Calculated properties

| Formula | Symmetry | Case | Functional | Remark | Result | experimental value |
|---|---|---|---|---|---|---|
| LiAlTe2 | I-42d | (110) surface, 15.7 Å film | HSE06 | - | surface energy γ 0.37 J m-2 | - |
| AgGa2LiS4 | I-4, #82 | - | DD-r²SCANH | - | computed energy gap 3.76 eV | - |
| Ni3Sn2 | C2/m, #12 | Al dopant on a Sn site (6-fold site), 1 out of 12 | r²SCAN | - | a 9.007 Å; b lattice parameter 5.201 Å; c-axis length 7.127 Å; average distance from the dopant site to its 6 nearest neighbors 2.530 Å; volume change per atom -1.482 % | - |
| HfPo(10-10) slab | P63/mmc, #194 | film 6.4 angstroms in thickness | TASK | - | ionisation energy 3.41 eV | - |
| O6SnTa2(010) slab | C2/m, #12 | film 7.7 angstroms in thickness | r²SCAN | - | surface energy γ 0.61 J m-2 | - |
| AgCu2Mg3 | P4/mmm, #123 | neutral Cu vacancy defect, supercell size: 24 atoms | LDA | - | average DOS within approximately ±0.4 eV of the Fermi level 0.307 states/eV per atom | - |
| In3Pd2PtY3(10-10) slab | P-62m, #189 | film 13.1 angstroms in thickness | PBEsol | - | surface energy γ 1.43 J m-2 | - |
| FeLaSi3 | I4mm, #107 | neutral interstitial Fe, 25-atom simulation cell, with respect to the elemental phases | WC | doubtful: it includes the strain energy of another functional's geometry | ΔEf 0.66 eV | - |
| As4BeMgSn2 | I-4, #82 | - | MACE-MPA-0 (machine-learned potential) | without LO-TO splitting | ω_max(Γ) 480 1/cm | - |
| Rb2ZrCl4Br2 | C2/m | (010) surface, 7.2 Å film | rev-vdW-DF2 | - | electron affinity χ 3.76 eV | - |
| Zr5P2S4 | R-3m | C substituting for P, 1 in 6 | HSE06+D3(BJ) | doubtful: it includes the strain energy of another functional's geometry | substitutional energy 1.26 eV | - |
| CoIrRu2 | P-6m2, #187 | - | PBEsol | - | E_f 0.07 eV per atom | - |
| YRh7 | Fm-3m | Cu substituting for Rh (next to 12 Rh), 1 in 28 | optB88-vdW | doubtful: it includes the strain energy of another functional's geometry | substitutional energy 0.66 eV | - |
| Ag2CaGa2 | P4/nmm, #129 | - | SevenNet-0 (machine-learned potential) | - | E_f -0.31 eV per atom | - |
| Ba3MoO6(010) slab | C2/m, #12 | film 6.0 angstroms in thickness | r²SCAN+D3(BJ) | - | surface energy γ 0.72 J m-2 | - |
| FeHfMnSi2(100) slab | I-4m2, #119 | film 3.7 angstroms in thickness | r²SCAN | - | magnetization M 0.76 μB per atom | - |
| zincblende CdSe | F-43m, #216 | Pt dopant on a Cd site, 1 out of 16 | PBEsol | - | computed largest spacing between adjacent energy levels near the Fermi level 0.309 eV; computed energy of the lowest unoccupied state relative to the highest occupied state 0.000 eV | undoped CdSe (zincblende, F-43m): band gap = 1.7 eV (300 K) |
| A15 AuV3 | Pm-3n, #223 | Al dopant on an Au site, 1 out of 8 | r²SCAN+SOC | - | substitutional energy -0.92 eV | - |
| F3KLi2 | I4/mmm, #139 | - | r²SCAN | - | electron effective mass 0.62 m_0 | - |
| CaIn2Ir4Sn4(001) slab | I-42m, #121 | film 9.6 angstroms in thickness | r²SCAN | - | mean distance to the closest neighbouring atom 2.678 Å; vertical distance between the film's topmost and bottommost nuclei 8.941 Å; separation of the closest pair of atoms 2.555 Å | - |
| Au4Ge3MgSr2 | P-4m2, #115 | neutral O interstitial, 30-atom simulation cell, with respect to the elemental phases | MACE-MPA-0 (machine-learned potential) | - | ΔEf -2.74 eV | - |
| Ge2MoSi4W2(110) slab | I4mm, #107 | film 6.9 angstroms in thickness | HSE06 | - | average DOS within approximately ±0.2 eV of the Fermi level 0.550 states/eV per atom | - |
| Fe2CoPd9 | P4/mmm | Au substituting for Pd (site 1 of 4), 1 in 36 | r²SCAN | doubtful | average DOS within approximately ±0.4 eV of the Fermi level 0.760 states/eV per atom | - |
| karrooite (MgTi2O5) | Cmcm | Na substituting for Mg, 1 in 6 | LDA | doubtful: the moment doesn't fit the electron count, so bands are partly filled on this k-mesh | net magnetic moment of the simulation cell (spin only) 0.894 Bohr magnetons; largest atomic spin magnetic moment 0.104 Bohr magnetons | - |